Computed values

monoclinic Ta₅Cu (space group C2/m)
functional: BEEF-vdW
calculated band gap: 0.00 eV

tetragonal MgCd₂Ir₂Ag (space group I4mm)
functional: r2SCAN meta-GGA
density: 12.29 g/cm³
mean distance to the nearest neighbour: 2.747 Å
lattice constant a: 4.579 Å
lattice constant c: 19.11 Å
mean distance from Mg to its 14 nearest neighbours: 2.962 Å
mean distance from Cd to its 14 nearest neighbours: 2.981 Å

orthorhombic Ti₃WPd₂ (space group Cmmm), at 1.5 GPa
functional: DFT-LDA
density of states within about 0.2 eV of the Fermi level: 0.910 states/eV per atom

hexagonal InNiSe₂ (space group P6̄m2)
functional: r2SCAN meta-GGA
calculated band gap: 0.00 eV

cubic RuPdAl₂ (space group Fm3̄m)
functional: GGA-PBEsol
electron-phonon coupling constant λ: 0.191
electrons' mean free path at 300 K: 28.60 nm

monoclinic MgSbSe₂I (space group C2/m), -0.8% uniaxial strain along [100]
functional: r2SCAN meta-GGA
lattice constant a: 13.44 Å
lattice constant b: 4.066 Å
lattice constant c: 10.36 Å
density: 5.059 g/cm³
mean distance to the nearest neighbour: 2.702 Å
shortest distance from I to its first shell of neighbours: 2.844 Å

tetragonal In₂AlNSb₂ (space group I4̄m2)
functional: MACE-MPA-0 (machine-learned potential)
remark: doubtful: the cell is unstable against strain in DFT
elastic constant C44: 27.97 GPa
Poisson's ratio (Hill average): 0.357
Vickers hardness (empirical estimate): 2.889 GPa
longitudinal speed of sound in a polycrystal: 3.979 km/s
transverse speed of sound in a polycrystal: 1.875 km/s
elastic Debye temperature: 211.7 K

tetragonal AgGaGeSe₄ (space group I4̄), +1.2% uniaxial strain along [100]
functional: GW (G₀W₀@HSE06)
calculated band gap: 2.56 eV
lab value: unstrained AgGaGeSe4 (tetragonal): band gap 2.27 eV

SnSi3 (space group Imm2), +1.6% uniaxial strain along [001]
functional: HSE06 hybrid DFT
remark: without LO-TO splitting
highest zone-center phonon frequency: 475 cm⁻¹

Al5As4Sb (space group R3m)
functional: HISS
calculated band gap: 1.40 eV

In2SnTe3S2 (space group P1)
functional: GGA-PBEsol
remark: doubtful: the cell and its end members may not have kept one structure
energy of mixing from In2SnS5 and In2SnTe5 in the P1 structure: 34.34 meV/atom

tetragonal VGe₂ (space group I4/mmm)
functional: AM05
lowest optical phonon at the zone centre (negative if imaginary): 175.8 cm⁻¹

M'-YTaO₄ (space group P2/c), +1.5% shear strain between [010] and [100]
functional: HSE06 hybrid DFT
lowest optical phonon at the zone centre (negative if imaginary): 116.2 cm⁻¹

β1-Cu₃Al
functional: r2SCAN meta-GGA
remark: without LO-TO splitting
highest zone-center phonon frequency: 300 cm⁻¹

ilmenite-type ZnSiO₃ (space group R3̄)
functional: GGA-PBEsol
remark: without LO-TO splitting
highest zone-center phonon frequency: 767 cm⁻¹

tetragonal VMoN (space group P4/nmm)
functional: r2SCAN meta-GGA
lowest optical phonon at the zone centre (negative if imaginary): 140.9 cm⁻¹

orthorhombic RuSi (space group Pnma)
functional: r2SCAN meta-GGA
volume: 13.4 Å³ per atom

trigonal Ni₃Co₄Ge₂ (space group P3̄m1)
functional: PET-OMat-S (machine-learned potential)
remark: without LO-TO splitting
highest zone-center phonon frequency: 276 cm⁻¹

Sn2SSeTe2 (space group P3m1), -2% biaxial strain in the (0001) plane
functional: rVV10
volume: 28.4 Å³ per atom

orthorhombic LuWO₄ (space group Cmmm)
functional: AM05+U+SOC
remark: doubtful: a missing or small moment may come from starting with too little spin, or none
density of states within about 0.2 eV of the Fermi level: 0.487 states/eV per atom

trigonal AuGeBi (space group P3m1)
functional: SOGGA
density of states within about 0.2 eV of the Fermi level: 0.440 states/eV per atom
mean Fermi velocity: 10.33 10⁵ m/s

MoCu4 (space group R-3m)
functional: AM05
remark: doubtful: it includes the strain energy of another functional's geometry
formation energy: 0.17 eV per atom

orthorhombic Mg₂GaPN₄ (space group Pmn2₁)
functional: GGA-PBEsol
remark: without LO-TO splitting
highest zone-center phonon frequency: 922 cm⁻¹

tetragonal ordered PtS₀.₅Se₀.₅ (space group P4̄m2), -3% uniaxial strain along [110]
functional: HSE06 hybrid DFT
remark: doubtful: the k-points may have missed a band edge, or a crossing of bands
calculated band gap: 1.43 eV

hexagonal Ta₃C₂P (space group P6₃/mmc)
functional: N12
volume: 12.1 Å³ per atom

AlBAs2 (space group P-4m2), +1.6% uniaxial strain along [001]
functional: PET-OMat-S (machine-learned potential)
volume: 18.7 Å³ per atom

monoclinic Mg₂Cd₄SeSTe₄ (space group Cm)
functional: DFT-LDA
mean electron effective mass: 0.10 electron masses

orthorhombic ordered In₀.₆Al₀.₄P₀.₈Sb₀.₂ (space group Imm2), -1.6% uniaxial strain along [100]
functional: DD-r2SCANH
calculated band gap: 1.27 eV

tetragonal MgIn₂SnAs₄ (space group I4̄2m)
functional: SCAN+rVV10
calculated band gap: 0.45 eV

tetragonal ordered MgSe₀.₂Te₀.₈ (space group I4̄m2)
functional: r2SCAN meta-GGA
volume: 32.2 Å³ per atom

tetragonal CsBaBr₃ (space group I4/mcm)
functional: HSE06 hybrid DFT
calculated smallest direct gap: 5.394 eV

BaSrAlNbO6 (space group F-43m)
functional: GGA-PBEsol
volume: 12.1 Å³ per atom